{"compound": "Ta5Au7", "space_group": "C2/m", "method": "DFT-r2SCAN", "density of states within about 0.4 eV of the Fermi level [states/eV per atom]": 0.647}
{"compound": "Nb3TiSi2Sn2", "space_group": "P3m1", "method": "M06-SX", "density of states within about 0.4 eV of the Fermi level [states/eV per atom]": 0.305}
{"compound": "PdSiTe", "space_group": "Pca2_1, no. 29", "method": "SOGGA", "density of states within about 0.4 eV of the Fermi level [states/eV per atom]": 0.195, "shear modulus (Hill average) [GPa]": 52.46, "Young's modulus (Hill average) [GPa]": 137.3, "Poisson's ratio (Hill average)": 0.309, "longitudinal speed of sound in a polycrystal [km/s]": 5.021, "transverse speed of sound in a polycrystal [km/s]": 2.642}
{"compound": "Ba5YN6", "space_group": "C2/m, no. 12", "method": "DFT-r2SCAN", "density of states within about 0.4 eV of the Fermi level [states/eV per atom]": 1.144}
{"compound": "Cr5B3", "space_group": "I4/mcm", "system": "+0.75% biaxial strain in the (001) plane", "method": "optB86b-vdW", "density of states within about 0.4 eV of the Fermi level [states/eV per atom]": 0.835}
{"compound": "Sb2AsTe", "space_group": "C2/m, no. 12", "method": "DFT-r2SCAN", "density of states within about 0.4 eV of the Fermi level [states/eV per atom]": 0.548}
{"compound": "MnGeSe4", "space_group": "C2/m, no. 12", "system": "magnetic moments reversed on every other (010) plane", "method": "r²SCAN+rVV10", "density of states within about 0.4 eV of the Fermi level [states/eV per atom]": 0.284, "largest spin moment on one atom [μB]": 3.251, "energy relative to the ferromagnetic start [meV per Mn atom]": 3.10}
{"compound": "Nb2Co2GeSi", "space_group": "Pmc21", "method": "SG4", "remark": "doubtful: the average over energy may be far from the value at the Fermi level itself, and can even change the other way", "density of states within about 0.4 eV of the Fermi level [states/eV per atom]": 0.577}